DFT results

| formula | space group | case | method | remark | result |
|---|---|---|---|---|---|
| reaction SiHCl3* → SiCl3* + H* on Si-terminated MnP-type RhSi(011) (axes b < a < c) precovered with 3.8 CH2CHCH2 per nm² | - | surface cell area 1.58 nm² | rev-vdW-DF2 | this method missed its lab check on clean surfaces' barriers; the layer has a lower arrangement that the search missed; the layer rearranges into a higher form than its reference, and a lower one may exist; it binds differently on the clean surface; further bonds break past the saddle | change in transition-state energy from the clean surface, with both energies relative to the gas 0.49 eV |
| non-crystalline Ga-Zn oxide of metal composition Ga:Zn = 1:5 | - | O atom (bonded to 1 Ga and 3 Zn; 2.99 Å from the defect) at an O vacancy (charge +2; the missing O was bonded to 1 Ga and 2 Zn; nearest metals Zn at 2.2 Å, Zn at 2.3 Å, Ga at 2.7 Å, Ga at 3.1 Å and Zn at 3.3 Å) | HSE06 on r2SCAN geometries | such values missed their lab check; a learned potential made the glass; includes a lasting rearrangement of the glass; the sign means little, as η is near 1 | oxygen-17 quadrupolar coupling C_Q 3.34 MHz |
| amorphous In-Ga-Zn-O (In:Ga:Zn = 3:1:2) | - | O atom (bonded to 1 In, 1 Ga and 1 Zn; to 1 In, 1 Ga and 2 Zn without the defect; 2.85 Å from the defect) at an O vacancy holding one H (charge -1; as H on metal; the missing O was bonded to 1 In and 2 Zn; nearest metals Zn at 1.8 Å, Zn at 2.0 Å, In at 2.1 Å, In at 3.3 Å and Ga at 3.4 Å) | HSE06 on r2SCAN geometries | such values missed their lab check; a learned potential made the glass; it may ionize in a larger cell; metals trap two of the electrons, and in HSE06 such forms are almost never as stable as charge +1 | oxygen-17 quadrupolar coupling C_Q 4.46 MHz |
| Ni2Si | Pnma | interstitial Cl, under 1 bar of Cl2, if no compound forms | r2SCAN+rVV10 on rescaled r2SCAN geometries | not checked against measurements; the small cell strains the interstitial, raising its energy | log10 of the chlorine solubility (atoms per host atom) at 100 °C -85.6; log10 of the chlorine solubility (atoms per host atom) at 400 °C -49.7; log10 of the chlorine solubility (atoms per host atom) at 800 °C -33.0 |